First-principles data

crystal; case; method; remark; 0 K thermochemical limit for the reaction [eV]
GeH2⁻ formation from gaseous GeH2(PH3) by electron-induced dipolar dissociation with loss of PH3⁺; -; ωB97M-V//ωB97X-D3(BJ); not checked against measurements; 9.59
gas-phase dissociative electron attachment e⁻ + SiH3Ph → SiH3 + Ph⁻; -; ωB97M-V//ωB97X-D3(BJ); not checked against measurements; 3.08
the gas-phase dissociative electron attachment e⁻ + GeH3(OH) → GeH2(OH)⁻ + H; -; B2GP-PLYP-D3(BJ)//ωB97X-D3(BJ); not checked against measurements; 1.84
gas-phase electron-impact dissociative ionization e + InOF → InF⁺ + O + 2e; -; PBE0-D3(BJ)//ωB97X-D3(BJ); not checked against measurements; 11.80
gas-phase ion-pair formation e⁻ + Sn(nBu)Cl2 → Sn(nBu)Cl⁺ + Cl⁻ + e⁻; -; r2SCAN-D4//ωB97X-D3(BJ); not checked against measurements; 6.88
gas-phase EI fragmentation N2F4 + e⁻ → [NF2]⁺ + NF2 + 2e⁻; parent molecule: tetrafluorohydrazine; B2GP-PLYP-D3(BJ)//ωB97X-D3(BJ); this method's mean absolute error is over its lab check's limit; 12.32
reaction CF3CN(g) + e⁻ → CF3⁺(g) + CN⁻(g) + e⁻; parent molecule: trifluoroacetonitrile; ωB97M-V//ωB97X-D3(BJ); not checked against measurements; 9.84
gas-phase dissociative electron attachment e⁻ + GaMe2(OSiMe3) → GaMe2⁻ + OSiMe3; -; B2GP-PLYP-D3(BJ)//ωB97X-D3(BJ); not checked against measurements; 4.05
gas-phase dissociative ionization e⁻ + ReO3(OMe) → ReO3 + OCH3⁺ (rearranged) + 2 e⁻; -; ωB97M-V//ωB97X-D3(BJ); not checked against measurements; 11.24
the gas-phase dissociative ionization e⁻ + Mo(NH2)4 → Mo(NH2)3⁺ + NH2 + 2 e⁻; -; PBE0-D3(BJ)//ωB97X-D3(BJ); not checked against measurements; 9.51
gas-phase ion-pair formation e⁻ + GeCl3(StBu) → GeCl3⁻ + StBu⁺ (rearranged) + e⁻; -; B2GP-PLYP-D3(BJ)//ωB97X-D3(BJ); not checked against measurements; 5.69
I atom elimination from SiBr3I upon gas-phase electron capture to leave the SiBr3⁻ anion; -; PBE0-D3(BJ)//ωB97X-D3(BJ); not checked against measurements; -0.07
gas-phase ion-pair formation e⁻ + SiMe3 → SiMe2⁺ + CH3⁻ + e⁻; -; PBE0-D3(BJ)//ωB97X-D3(BJ); not checked against measurements; 10.47
the gas-phase ion-pair formation e⁻ + ZrCpF → ZrF⁺ + Cp⁻ + e⁻; -; PBE0-D3(BJ)//ωB97X-D3(BJ); not checked against measurements; 9.69
gas-phase electron-impact dissociative ionization e + PH2 → PH⁺ + H + 2e; -; r2SCAN-D4//ωB97X-D3(BJ); not checked against measurements; 13.63
gas-phase dissociative electron attachment e⁻ + Mo(CO)2(CNMe) → Mo(CO)2 + CNMe⁻ (as loosely held pieces); CNMe: methyl isocyanide; r2SCAN-D4//ωB97X-D3(BJ); "not checked against measurements; a ground state's spin is unsure"; 2.79
gas-phase dissociative electron attachment e⁻ + Ta(O)Me2 → Ta(O)Me⁻ + CH3; -; ωB97M-V//ωB97X-D3(BJ); not checked against measurements; 2.13
the gas-phase dissociative electron attachment e⁻ + AlPhCl2 → AlPhCl + Cl⁻; -; PBE0-D3(BJ)//ωB97X-D3(BJ); not checked against measurements; 1.48
polar dissociation of an isolated GeCl2I molecule to GeCl2⁺ and I⁻ by electron impact; -; PBE0-D3(BJ)//ωB97X-D3(BJ); not checked against measurements; 8.00
polar dissociation of an isolated SiOCl(OH) molecule to SiCl(OH)⁺ and O⁻ by electron impact; -; r2SCAN-D4//ωB97X-D3(BJ); not checked against measurements; 13.34
gas-phase dissociative ionization e⁻ + Si(nBu)F2 → Si(nBu)F⁺ + F + 2 e⁻; -; CCSD(T)//ωB97X-D3(BJ); not checked against measurements; 13.29
the gas-phase dissociative ionization e⁻ + BMe3(NH3) → BMe3⁺ + NH3 + 2 e⁻; -; B2GP-PLYP-D3(BJ)//ωB97X-D3(BJ); not checked against measurements; 10.30
gas-phase electron-impact dissociative ionization Ta(SH)5 + e⁻ → SH⁺ + Ta(SH)4 + 2e⁻; -; ωB97M-V//ωB97X-D3(BJ); not checked against measurements; 12.81
gas-phase dissociative electron attachment e⁻ + AlH3(NMe3) → AlH2(NMe3)⁻ + H; -; r2SCAN-D4//ωB97X-D3(BJ); not checked against measurements; 3.45
the gas-phase dissociative ionization e⁻ + InH(OtBu) → In(OtBu) + H⁺ + 2 e⁻; -; PBE0-D3(BJ)//ωB97X-D3(BJ); not checked against measurements; 14.53
In(O2CH)2 + rearranged O2CH⁺ + 2e⁻ channel in the electron ionization of gas-phase In(O2CH)3; -; r2SCAN-D4//ωB97X-D3(BJ); not checked against measurements; 11.64
the gas-phase dissociative ionization e⁻ + SeHCl → SeCl⁺ + H + 2 e⁻; -; r2SCAN-D4//ωB97X-D3(BJ); not checked against measurements; 12.18
gas-phase dissociative ionization e⁻ + BCl(OiPr) → BCl⁺ + OiPr + 2 e⁻; -; PBE0-D3(BJ)//ωB97X-D3(BJ); not checked against measurements; 14.08
the gas-phase dissociative ionization e⁻ + MoCl3(PMe3) → MoCl2(PMe3) + Cl⁺ + 2 e⁻; -; r2SCAN-D4//ωB97X-D3(BJ); "not checked against measurements; a ground state's spin is unsure"; 16.79
the gas-phase dissociative ionization e⁻ + ZrCl3(NMe2) → ZrCl3 + NMe2⁺ + 2 e⁻; -; r2SCAN-D4//ωB97X-D3(BJ); "not checked against measurements; a ground state's spin is unsure; the ion is taken intact, though it has a lower isomer"; 12.30
dissociative electron capture by gaseous RuOI to give RuO + I⁻; -; PBE0-D3(BJ)//ωB97X-D3(BJ); "not checked against measurements; a ground state's spin is unsure"; -0.42
gas-phase dissociative ionization e⁻ + ZrMe4 → ZrMe3⁺ + CH3 + 2 e⁻; -; CCSD(T)//ωB97X-D3(BJ); not checked against measurements; 9.55